Calculated properties

Within GGA-PBEsol, the (010) surface of ZrTaC2 (Pmmn) (6.8 Å film) is found to have a density of states within about 0.2 eV of the Fermi level of 0.287 states/eV per atom.